Calculated properties

| Formula | Space group | Case | Functional | Remark | Result |
|---|---|---|---|---|---|
| Ti3VSi8 | #21 | - | PBEsol | - | density of states within about 0.4 eV of the Fermi energy 0.314 states/eV per atom |
| HfTi7Si8 | Pm | neutral Ti vacancy (site 6 of 7), 32-atom cell | optB86b-vdW | - | density of states within about 0.4 eV of the Fermi energy 0.478 states/eV per atom |
| VW2Si4Ge2 | Cm | - | PBEsol | - | density of states within about 0.4 eV of the Fermi energy 0.294 states/eV per atom; ΔE_mix vs. C2/m VW2Si6 and C2/m VW2Ge6 24.68 meV per atom |
| 1T-tantalum(IV) sulfide | - | scandium atom occupying a tantalum lattice site (ScTa), 25% Sc | vdW-DF2 | - | density of states within about 0.4 eV of the Fermi energy 0.399 states/eV per atom |
| ordered Si1.5Ge0.5C | #8 | - | revPBE | doubtful | density of states within about 0.4 eV of the Fermi energy 0.159 states/eV per atom |
| CuGaSe2 | P3m1 | Zn substituting for Ga, 1 in 9 | PBEsol | - | density of states within about 0.4 eV of the Fermi energy 0.173 states/eV per atom |
| Ti5Se4 | #87 | neutral native selenium interstitial (Se_i), 27-atom cell | PBE | - | density of states within about 0.4 eV of the Fermi energy 0.737 states/eV per atom |
| HfWN | P31m | neutral Hf-on-W antisite, 27-atom cell | rev-vdW-DF2 | - | density of states within about 0.4 eV of the Fermi energy 0.304 states/eV per atom |
| tetragonal WSi2 | I4/mmm | V substituting for W, under +2% of biaxial strain in the (001) plane, 1 in 9 | PBEsol | - | density of states within about 0.4 eV of the Fermi energy 0.185 states/eV per atom |
| L10 NiFe | #123 | neutral interstitial carbon atom (C_i), under -4.5% of biaxial strain in the (001) plane, 32-atom cell | PBEsol | - | density of states within about 0.4 eV of the Fermi energy 0.921 states/eV per atom; electron spin polarization in an energy window around E_F -11.94 %; total spin moment per cell 43.28 μ_B |
| Si2SnGe | P4/mmm | - | PBE | - | density of states within about 0.4 eV of the Fermi energy 0.582 states/eV per atom |
| Fe3Pt4Ni5 | #10 | - | PBEsol | - | density of states within about 0.4 eV of the Fermi energy 0.936 states/eV per atom; electron spin polarization in an energy window around E_F -48.03 %; maximum local spin moment 3.043 μ_B |
| ordered Si0.5Sn0.5 | #119 | - | r²SCAN | - | density of states within about 0.4 eV of the Fermi energy 0.087 states/eV per atom |
| ordered Hf0.5Zr0.5C | #166 | nitrogen atom occupying a carbon lattice site (NC), 1 in 14 | PBEsol | - | density of states within about 0.4 eV of the Fermi energy 0.155 states/eV per atom |
| Ti2CN | #166 | - | revPBE | - | density of states within about 0.4 eV of the Fermi energy 0.317 states/eV per atom |
| HfTa3C4 | #166 | neutral missing hafnium atom (VHf), 32-atom cell | RPBE | - | density of states within about 0.4 eV of the Fermi energy 0.281 states/eV per atom |
| Si2CGe | #156 | phosphorus atom occupying a carbon lattice site (PC) (site 1 of 2), 1 in 8 | LAK | - | density of states within about 0.4 eV of the Fermi energy 0.140 states/eV per atom |
| MoN | P63/mmc | neutral B interstitial, 32-atom cell | r²SCAN | - | density of states within about 0.4 eV of the Fermi energy 0.420 states/eV per atom |
| V12FeCoNi2 | Fm-3 | - | AM05 | - | density of states within about 0.4 eV of the Fermi energy 1.025 states/eV per atom; ΔE_mix vs. Pm-3 V6CoNi and Pm-3 V6FeNi -2.325 meV per atom |
| NbC (niobium(IV) carbide) | #139 | neutral interstitial boron atom (B_i), under +1.6% of biaxial strain in the (001) plane, 32-atom cell | rSCAN | - | density of states within about 0.4 eV of the Fermi energy 0.340 states/eV per atom |
| CoFe2O4 | Fd-3m | - | PBEsol | doubtful | density of states within about 0.4 eV of the Fermi energy 0.809 states/eV per atom; electron spin polarization in an energy window around E_F -91.65 % |
| Si5C2Ge2Sn | #160 | boron atom occupying a carbon lattice site (BC) (site 1 of 2), 25% B | r²SCAN | - | density of states within about 0.4 eV of the Fermi energy 0.187 states/eV per atom |
| Hf2CN | #10 | sulfur atom occupying a nitrogen lattice site (SN) (site 1 of 2), 1 in 6 | r²SCAN | - | density of states within about 0.4 eV of the Fermi energy 0.240 states/eV per atom |
| ZrTa4C5 | #166 | tungsten atom occupying a tantalum lattice site (WTa) (site 2 of 2), 8.33% W | PBE | - | density of states within about 0.4 eV of the Fermi energy 0.310 states/eV per atom |
| Au2Mg | I4/mmm | - | WC | - | density of states within about 0.4 eV of the Fermi energy 0.307 states/eV per atom |
| Ta2TiMoS8 | Pmm2 | - | r2SCAN+D3(BJ) | - | density of states within about 0.4 eV of the Fermi energy 0.560 states/eV per atom |
| Pd4Pt2Ge3 | Amm2 | - | PBE | - | density of states within about 0.4 eV of the Fermi energy 0.244 states/eV per atom; ΔE_mix vs. P-62m Pt2Ge and P-62m Pd2Ge -29.09 meV per atom |
| AlIn | P4/mmm | - | PBEsol | - | density of states within about 0.4 eV of the Fermi energy 0.429 states/eV per atom |
| Sn3Hf3S6Te4Se2 | #143 | - | PBE | - | density of states within about 0.4 eV of the Fermi energy 0.183 states/eV per atom |
| TaSiC2 | #156 | niobium atom occupying a tantalum lattice site (NbTa), 1 in 9 | PBE | - | density of states within about 0.4 eV of the Fermi energy 0.413 states/eV per atom |
| Hf3NbN4 | Pm-3m | neutral N vacancy (next to 6 Hf), 32-atom cell | RPBE | - | density of states within about 0.4 eV of the Fermi energy 0.381 states/eV per atom |
| PbCdTe2 | R-3m | neutral Cd vacancy, 28-atom cell | PBE | doubtful | density of states within about 0.4 eV of the Fermi energy 0.322 states/eV per atom |